| formula | case | method | remark | result |
|---|---|---|---|---|
| h-BN | Sc_B | r²SCAN+rVV10 | - | QTAIM charge of the Sc atom with the defect in the 0 charge state 1.83 e; QTAIM charge of the Sc atom with the defect in the -1 charge state 1.76 e |
| SiF4 on the siloxane-terminated α-quartz SiO2(0001) surface | adsorbed as the whole molecule, 0.70 per square nanometre | r²SCAN+rVV10 | - | minimum non-bonding separation of adsorbate Si from surface O 3.04 Å; largest Δr(Si–F) upon adsorption 0.003 Å |
| amorphous form of InGaZnO4 | Zn atom (neighbours O at 1.89, 1.90 and 1.92 Å; nearest metal Zn at 2.89 Å; 2.37 Å from the defect) at interstitial H (charge 0; as H on metal; nearest metals Zn at 1.8 Å, Zn at 2.4 Å, Ga at 2.4 Å, In at 2.5 Å and In at 2.9 Å) | LAK on r²SCAN geometries | a learned potential made the glass; this form is never the stable one in HSE06 | Ns↑ − Ns↓ in the atom's PAW sphere -0.003 electrons; p-orbital spin population in the atom's PAW sphere -0.003 electrons; d-orbital spin population in the atom's PAW sphere 0.007 electrons |
| periclase (MgO) | B_Mg, charge state +1, off-center B, free-carrier scattering neglected, defect concentration 1×10²⁰ cm⁻³ | HSE06 (partly with r²SCAN force constants) + T-matrix and Boltzmann transport | the same calculation in r2SCAN missed its lab check on dopants that give free carriers; the defect's scattering is probably a little low | average inverse relaxation time for phonon-defect scattering at 2 THz 1.2 ns⁻¹; average inverse relaxation time for phonon-defect scattering at 3 THz 5.8 ns⁻¹; average inverse relaxation time for phonon-defect scattering at 4 THz 17 ns⁻¹; average inverse relaxation time for phonon-defect scattering at 6 THz 150 ns⁻¹; average inverse relaxation time for phonon-defect scattering at 8 THz 150 ns⁻¹; average inverse relaxation time for phonon-defect scattering at 12 THz 210 ns⁻¹ |
| cubic diamond (C) | Ga_C–V_C complex, minimum-energy geometry along the jump path | PBEsol | depends on the cell's size; the same calculation in r2SCAN missed its lab check | minimum principal component of the elastic dipole tensor, charge state -2, Fermi level at the valence band maximum (positive for expansion) -10.9 eV; P2 (principal elastic dipole components ordered P1 ≤ P2 ≤ P3, positive = expansive), q = -2, EF = E_VBM 29.3 eV; largest principal value of the elastic dipole tensor in charge state -2 with the Fermi level at the VBM (positive for lattice expansion) 29.3 eV |
| B-for-S substitution in a freestanding 2H-phase MoS2 monolayer | - | rev-vdW-DF2 | - | stable charge state at midgap Fermi level -1 e |
| gas-phase reaction MoOF4 + HOSiH2OSiH2OH → MoO(OSiH2OSiH2OH)F3 + HF | second reactant: a molecular model of a pair of neighbouring silanols; surface modeled: silica | r²SCAN-D4//ωB97X-D3(BJ) | not checked against measurements; the new group bends back onto the metal, which a surface may not allow | ΔrH(298 K) -36.8 kJ mol⁻¹ |
| hydroxylated monoclinic HfO2(-111) surface (2.3 terminal OH/nm², 2.3 bridging OH/nm²) | surface O atom (bonded to 2 H and Hf; donating an H bond to O; 0.4 Å above the adsorbate-free surface's top heavy atom) beside reacted EtCOOH (split into C3H5O2 (on Hf) and H (on O)), θ = 0.76 nm⁻² | HSE06 ΔSCF on r²SCAN+rVV10 geometries | its lab check passed, but had no case like this; other products may be lower | oxygen 1s ionisation energy referred to the adsorbate-free surface's vacuum level after calibration against a single measured line 538.49 eV; O 1s core-level shift with respect to the substrate line 3.29 eV |
| wurtzite AlN with Mg on 25% of the cation sites and Si on 25% of the cation sites | stress-free, one quasi-random Al24Mg12Si12N48 cell | PBEsol | the same calculation in r2SCAN+rVV10 missed its lab check | high-frequency relative permittivity ε∞ perpendicular to c 4.63; out-of-plane optical dielectric constant (parallel to c) 4.83 |
| beta-Si3N4 | Ge_Si, overall spin moment 0 μB when the defect charge is 0, 1 μB when it is -1 | r2SCAN | one charge is never the lowest (negative U); such barriers missed their lab check, and real ones can be far lower | hole capture barrier Eb (classical, CCD, initial charge state q = -1) 2.33 eV |
| CH3C(CH2)CH3(ads) on Si-terminated WSi2(112), tetragonal phase | - | detailed balance with unit sticking on r²SCAN+rVV10//rev-vdW-DF2 | the same calculation in rev-vdW-DF2 missed its lab check on binding energies | log10 of the thermal desorption rate constant k_des in s⁻¹ at 200 °C 3.5; log10 of the thermal desorption rate constant k_des in s⁻¹ at 300 °C 6.0; log10 of the thermal desorption rate constant k_des in s⁻¹ at 400 °C 7.7 |
| GaN with Si3N4 films on its polar faces | N atom (bonded to 3 Si at 1.71 to 1.84 Å; 5.7 Å into the amorphous Si3N4 from the interface at the Ga face (0001) of GaN) in a stack | PBEsol ΔSCF on HSE06 geometries | atoms' shifts narrowly missed their lab check; one small model of the interface; includes this model's interface dipole | N 1s XPS peak shift toward higher binding energy from the average position inside the GaN 0.14 eV; initial-state N 1s CLS (vs. GaN interior average) -0.57 eV; final-state term of ΔEB(N 1s) relative to the mean line in the GaN interior 0.71 eV |